First-principles data

When an isolated slab with 4 metal-atom layers built from bulk ferroelectric Pca21 Hf<sub>0.5</sub>Zr<sub>0.5</sub>O<sub>2</sub> in the (111) orientation ([001] polar axis, Hf and Zr on alternating atomic planes, adsorption of 4 H<sub>2</sub>O per face plus transfer of 1 H⁺ from the positive to the negative face in each 45 Å² cell) is calculated with PBEsol on r²SCAN+rVV10 geometries (remark: not checked against measurements; some molecules are loosely bound and turn easily; sensitive to the arrangement of H), the vacuum level (VL) offset of the +P face with respect to the −P face is 0.93 eV.